Computed values

InPtY2 (P4/mmm, no. 123) by BLYP (remark: doubtful: it includes the strain energy of another functional's geometry) => enthalpy of formation -0.9 eV per atom
Cs3NaTe (Pm-3m) by SOGGA => average volume per atom 77 Å^3/atom
CoNi (Pm-3m) by TM => average volume per atom 11 Å^3/atom
ScPS2 (Cm) by MGGAC => directionally averaged hole effective mass (harmonic mean) 0.787 mₑ
Fe5Ge (Cmmm, no. 65) by r²SCAN => lowest q = 0 optical phonon frequency ν_opt (minus sign if imaginary) 109.6 cm-1
RuNb5 (P4/mmm, no. 123), +1.6% uniaxial strain along [100], other dimensions held by PBEsol => lowest q = 0 optical phonon frequency ν_opt (minus sign if imaginary) 76.47 cm-1
CsH2I (Pmmn, no. 59) by r2SCAN+D3(BJ) => density 3.549 g/cc, mean nearest-neighbour (NN) spacing 1.962 Å, unit cell dimension a 5.448 Å, b 5.632 Å, unit-cell edge length c 7.986 Å, average distance from the Cs site to its 2 nearest neighbors 3.258 Å
YInS2 (R-3m), on the lattice of YInSe2 by WC => calculated Eg (direct) 1.995 eV
GaCu3Ti2 (P4/mmm, no. 123), on the lattice of Ti2Ru3Ga by r²SCAN => net magnetization 0.3 μ_B/atom
RhV8 (I4/mmm, no. 139), +2.4% uniaxial strain along [001], other dimensions held by HSEsol => DOS near EF (about ±0.2 eV) 0.752 states/eV per atom, E_strained − E_unstrained 8.359 meV per atom, longitudinal stress in uniaxial tension (+) or compression (−) 8.747 GPa
Ga2Ag2TeSe3 (C2, no. 5) by HSE06 => calculated Eg (direct) 1.315 eV
Ni4CaO8 (R-3m, no. 166) by HSE06 => calculated band gap 1.5 eV
Hg3SeTe2 (I-4m2), -2.25% uniaxial strain along [100], other dimensions held by Stillinger-Weber (force field) (remark: without LO-TO splitting) => highest-frequency Γ mode without LO–TO splitting 207 cm-1
GaNi2Mg (P4/mmm, no. 123) by SevenNet-l3i5 (machine-learned potential) => bulk modulus 139 GPa
Al5PSb4 (I-4, no. 82), -2.4% biaxial strain in the (001) plane by r²SCAN => unit cell dimension a 9.306 Å, unit-cell edge length c 6.170 Å, density 4.058 g/cc, mean nearest-neighbour (NN) spacing 2.510 Å, min. Al–1NN distance 2.382 Å, d_max from Al to its first coordination shell 2.659 Å
Ge7S2SeTe4 (R3m, no. 160) by PET-MAD-S 1.6 (machine-learned potential) => enthalpy of formation -0.1 eV per atom
W2InScN6 (Pm, no. 6), -1% biaxial strain in the (100) plane by HSE06 => average volume per atom 14 Å^3/atom
CoW2 (Fmmm, no. 69) by LDA (VWN) => DOS near EF (about ±0.2 eV) 0.602 states/eV per atom, average vF 4.500 10⁵ m/s
ScIn5N6 (P31m, no. 157) by r²SCAN => calculated band gap 1.0 eV
PtCs2C2 (P-3m1, no. 164) by HSE06 => calculated Eg (direct) 2.052 eV
SnHfSe4 (C2/m, no. 12), on the lattice of HfSnS4 by r2SCAN+D3(BJ) => calculated band gap 0.0 eV
GeSi3C6 (Cm, no. 8), at 5 GPa by PET-OMAD-S (machine-learned potential) => average volume per atom 10 Å^3/atom
Al2TaTi (Cmmm, no. 65) by RPA@r2SCAN => enthalpy of formation -0.3 eV per atom
WAlInO6 (P-31c, no. 163) by SCAN+rVV10 => CBM effective mass 1.03 mₑ